Simulation summary

r²SCAN gives Nb2IrAl3 (P6_3/mmc) an average DOS within approximately ±0.4 eV of the Fermi level of 0.511 states/eV per atom.
r2SCAN+rVV10 gives Ti2VAlC2 (P3m1) (on the lattice of Ti2NbAlC2) an average DOS within approximately ±0.4 eV of the Fermi level of 0.380 states/eV per atom.
vdW-DF3-opt2 predicts that BaLaTe2 (C2/m) has an average DOS within approximately ±0.4 eV of the Fermi level of 0.492 states/eV per atom.
HSE gives TaVCu6Zn4 (I4/mmm) (under 10 GPa pressure) (remark: doubtful: it relaxed to a cell whose proportions differ from the given one's by over 8%) an average DOS within approximately ±0.4 eV of the Fermi level of 0.336 states/eV per atom.
HSEsol+SOC gives YAl2 (P6_3/mmc) (remark: doubtful: the average over energy may be far from the value at the Fermi level itself, and can even change the other way) an average DOS within approximately ±0.4 eV of the Fermi level of 0.470 states/eV per atom.
LDA predicts that Zr4CN (Cmmm) has an average DOS within approximately ±0.4 eV of the Fermi level of 0.632 states/eV per atom.
HSE12s predicts that Pd4CuAuSn4 (C2/m) has an average DOS within approximately ±0.4 eV of the Fermi level of 0.250 states/eV per atom and an energy relative to the composition-weighted average of Pd2AuSn2 and Pd2CuSn2 in their P-3m1 forms of 2.122 meV atom⁻¹.
HSE predicts that Zr6CN5 (P-3m1) (fixed Ti6CN5 cell) has an average DOS within approximately ±0.4 eV of the Fermi level of 0.211 states/eV per atom.
rev-vdW-DF2 predicts that LiIn3Mn4Sn4 (I4mm) has an average DOS within approximately ±0.4 eV of the Fermi level of 0.648 states/eV per atom, a spin polarization around the Fermi energy of -31.34 % and a largest local spin magnetic moment μ_spin of 3.311 μ_B.
r²SCAN predicts that ScMnNiRh (Pmmm) has an average DOS within approximately ±0.4 eV of the Fermi level of 0.321 states/eV per atom, a spin polarization around the Fermi energy of -15.51 %, a maximum zone-centre vibrational frequency of the computational cell of 291.1 cm-1, a largest local spin magnetic moment μ_spin of 4.013 μ_B and an energy relative to the composition-weighted average of ScMnRh2 and ScMnNi2 in their P4/mmm forms of -26.06 meV atom⁻¹.
PBEsol+SOC gives TaVPd10 (C2/m) an average DOS within approximately ±0.4 eV of the Fermi level of 0.807 states/eV per atom, a largest local spin magnetic moment μ_spin of 1.082 μ_B and a maximum absolute m_orb over all atomic sites of 0.014 μ_B.
r²SCAN gives Y3ScAs3S (Amm2) an average DOS within approximately ±0.4 eV of the Fermi level of 0.238 states/eV per atom, a maximum zone-centre vibrational frequency of the computational cell of 273.0 cm-1 and an energy relative to the composition-weighted average of Sc4As3S and Y4As3S in their Cmmm forms of 23.70 meV atom⁻¹.
optPBE-vdW predicts that LuScIn2 (P4/mmm) has an average DOS within approximately ±0.4 eV of the Fermi level of 0.833 states/eV per atom and an energy relative to the composition-weighted average of ScIn and LuIn in their P4/mmm forms of 7.462 meV atom⁻¹.
rVV10 gives SnGeTe3 (P-31m) an average DOS within approximately ±0.4 eV of the Fermi level of 0.402 states/eV per atom, a modulus of rigidity (Hill average) of 9.03 GPa, a Hill-averaged Young's modulus of 24.60 GPa, an elastic stiffness constant C11 of 53.36 GPa, an elastic stiffness constant C12 of 23.89 GPa and an elastic stiffness constant C13 of 19.81 GPa.
HSE gives VNi2Al3 (P4/mmm) an average DOS within approximately ±0.4 eV of the Fermi level of 0.325 states/eV per atom.
TM gives Nb3SeTe8 (C2/m) ([100], [010] shear strain component = +1.12%) an average DOS within approximately ±0.4 eV of the Fermi level of 0.675 states/eV per atom.